compound, case, method, remark, result
bare W(110), "reaction PC8H19O3* → C8H18 + PHO3* at a full inhibitor layer of octylphosphonic acid (bound by OctPO3H2 → PC8H18O3* + ½ H2; 5.4 per nm²), 1.48 nm² cell", optB88-vdW//r2SCAN+rVV10, r2SCAN+rVV10 missed its lab check on layers' densities and losses, activation energy 1.92 eV
"β-Si3N4(0001) with 6.0 OH and 6.0 NH per nm², carrying the product of Ru(chd)(CO)3 → Ru(chd)(CO)2* + CO", "reaction Ru(chd)(CO)2* + H2 → Ru(chd)(CO)(H2)* + CO, 1.50 nm² cell", r2SCAN+rVV10, not checked against measurements; the reference surface relaxed to a lower form; the slab has a lower form, "barrier height measured from the adsorbed state 1.53 eV; apparent activation energy relative to the separated reactants 1.45 eV; largest on-path barrier, referenced to a local minimum along the path 1.72 eV; reaction energy with the products still adsorbed, referenced to the separated reactants 1.22 eV; reaction energy including product desorption, relative to the separated reactants 1.33 eV; byproduct desorption energy, E_des 0.11 eV"
bare Ru(10-10), "reaction Hf(NMe2)4 → C8H23HfN4* + H* (by C-H scission; Hf(NMe2)4 = tetrakis(dimethylamido)hafnium) at a full inhibitor layer of aniline (bound by aniline → C6H6N* + ½ H2; 3.3 per nm²), 0.92 nm² cell", optB88-vdW//r2SCAN+rVV10, "not checked against measurements; an unconfirmed saddle; crowded by its periodic images; its electronic state is in doubt; r2SCAN+rVV10's magnetism here may be an artefact; the inhibitors move aside, over an unknown barrier", barrier height measured from the adsorbed state 1.95 eV
"bare cubic TaN(100), distorted", "reaction hexyne → C6H9* + H* (by C-H scission, on the surface's metal atoms; hexyne = 3-hexyne), 1.54 nm² cell", RPBE//r2SCAN+rVV10, r2SCAN+rVV10 missed its lab check on barriers; a structure isn't fully relaxed; its electronic state is in doubt; the ideal slab's distortion is peculiar to this cell, barrier height measured from the adsorbed state 1.45 eV; apparent activation energy relative to the separated reactants 0.52 eV
"HfO2(-111) (monoclinic, chlorinated, terminal Cl 2.3/nm², bridging Cl 6.9/nm²)", "reaction Cl* + MoF6 → F* + MoF5Cl, 1.31 nm² periodic slab model", r2SCAN+rVV10, this method missed its lab check on barriers; includes the strain of a crowded layer; the saddle covers only part of the step, barrier height measured from the adsorbed state 0.76 eV; apparent activation energy relative to the separated reactants 0.44 eV
TiN(100) (clean surface), "reaction [C7H5O2]* + MoCl5 → Cl* + [C7H5O2]MoCl4* at a full inhibitor layer of benzoic acid (bound by PhCOOH → C7H5O2* + ½ H2; 5.6 per nm²), 1.78 nm² periodic slab model", r2SCAN+rVV10, "not checked against measurements; from a constrained structure, not a true saddle; its electronic state is in doubt; the adsorbed precursor is ionized, so this holds only at about one per cell", barrier height measured from the adsorbed state 9.66 eV
OH-terminated amorphous Al2O3 (7.2 OH nm⁻²), "reaction [C2H3O2]* + MoO2(acac)2 → acac* + [C2H3O2]MoO2(acac)* (MoO2(acac)2 = bis(acetylacetonato)dioxomolybdenum) at a full inhibitor layer of acetic acid (bound by AcOH + OH* → C2H3O2* + H2O; 5.4 per nm²), 1.11 nm² periodic slab model", r2SCAN+rVV10, "not checked against measurements; a higher saddle may lie on the way; crowded by its periodic images; from a constrained structure, not a true saddle; one patch of a glass that a learned potential made; the reference layer relaxed to a lower form; the slab has a lower form", barrier height measured from the adsorbed state 2.74 eV
"Si(110), with one H on each top Si atom", "reaction Si-H* + RuO4 → Si-(RuO4·H)*, 1.25 nm² cell", rev-vdW-DF2//r2SCAN+rVV10, "r2SCAN+rVV10 missed its lab check on barriers; a lower path may exist; a lower, reacted state exists; an electron probably moves on adsorption", barrier height measured from the adsorbed state 0.11 eV
"dehydrated surface of amorphous SiO2 bearing strained, exposed Si centers and 1.4 free OH groups per square nanometer", "reaction O-H* + RuCp2 → O-Ru(C5H5)* + CpH (RuCp2 = bis(cyclopentadienyl)ruthenium), 1.45 nm² periodic slab model", HSE06-D3(BJ)//r2SCAN+rVV10, r2SCAN+rVV10 missed its lab check on barriers; one patch of a glass that a learned potential made; the slab has a lower form, barrier height measured from the adsorbed state 2.17 eV; apparent activation energy relative to the separated reactants 1.28 eV
bare Ta(110) surface, "reaction Hf(NMe2)4 → C8H23HfN4* + H* (by C-H scission; Hf(NMe2)4 = tetrakis(dimethylamido)hafnium), 1.23 nm² periodic slab model", rev-vdW-DF2//r2SCAN+rVV10, r2SCAN+rVV10 missed its lab check on barriers, barrier height measured from the adsorbed state 0.41 eV; apparent activation energy relative to the separated reactants -2.45 eV
"(0001) surface of wurtzite CoO bearing 5.7 bridging OH groups per square nanometre, representing cobalt native oxide", "reaction SiMe2(NMe2)2 → SiMe2(NMe2)* + NMe2* (SiMe2(NMe2)2 = bis(dimethylamino)dimethylsilane), 1.40 nm² periodic slab model", r2SCAN+rVV10, this method missed its lab check on barriers; includes a rearrangement of the surface, barrier height measured from the adsorbed state 0.86 eV
H-passivated Ge(100)-2×1 with each dimer atom bonded to one H, "reaction Ge-H* + aniline → Ge-NHPh* + H2, 1.28 nm² periodic slab model", HSE06-D3(BJ)//r2SCAN+rVV10, r2SCAN+rVV10 missed its lab check on barriers; a lower path may exist, barrier height measured from the adsorbed state 2.10 eV; apparent activation energy relative to the separated reactants 1.60 eV